Calculated properties

crystal & symmetry & system & functional & remark & substitutional energy [eV] \\
\hline
CaF₄Mg & Cmmm & Li_Mg, on 1 of 4 sublattice sites & PBE & - & 5.2 \\
GeSi₈Sn & R3m & Ga_Sn, on 1 of 4 sublattice sites & PBE & - & -0.4 \\
Ga₂In₃La₃Tl & P3 & Pb_Ga (next to 3 In and 6 La), on 1 of 6 sublattice sites & PET-OMat-S (machine-learned potential) & - & 0.2 \\
HfO₈Zr₃ & Amm2 & Ta_Zr (site 1 of 2), on 1 of 6 sublattice sites & LDA & doubtful: it includes the strain energy of another functional's geometry & 3.4 \\
Ge₂SiSn & P3m1 & Sb_Ge (site 1 of 6), on 1 of 18 sublattice sites & r²SCAN & doubtful: it includes the strain energy of another functional's geometry & 0.6 \\
GaN₃Sc₂ & P-3m1 & Zr_Sc, on 1 of 8 sublattice sites & PBEsol & - & 0.3 \\
Co₃Nb₂Ta & P4/mmm & Zr_Nb, on 1 of 8 sublattice sites & r²SCAN & - & -0.3 \\
chalcopyrite zinc germanium diarsenide & - & Al_Zn, on 1 of 8 sublattice sites & SevenNet-l3i5 (machine-learned potential) & - & -0.4 \\
rutile vanadium(IV) oxide & - & Cl_O, on 1 of 16 sublattice sites & PBE+rVV10L & doubtful: it includes the strain energy of another functional's geometry & 2.4 \\
wurtzite SiGe & P63mc & In substituting for Si, 1 in 18 & r²SCAN & doubtful: it includes the strain energy of another functional's geometry & 0.8 \\
AlB₄Sb₅ & Cm & Se_Sb (site 2 of 5), on 1 of 15 sublattice sites & PBE & - & 1.2 \\
BaMn2Sb2 & I4/mmm & Sr substituting for Ba, 1 in 5 & PBE & doubtful: it includes the strain energy of another functional's geometry & 0.3 \\
CoNi₂RuSi₈ & Cmmm & Ag_Ni, on 1 of 4 sublattice sites & r²SCAN & doubtful: it includes the strain energy of another functional's geometry & 3.1 \\
SrCuP & P63/mmc & Se substituting for P, 1 in 8 & r²SCAN & - & -0.2 \\
BaMgSe₂ & R-3m & Bi_Se, on 1 of 14 sublattice sites & PET-OMat-S (machine-learned potential) & - & 3.1 \\
O₄PbPt₂ & P-1 & Sn_Pt (site 3 of 4), on 1 of 8 sublattice sites & PBEsol & - & -0.9 \\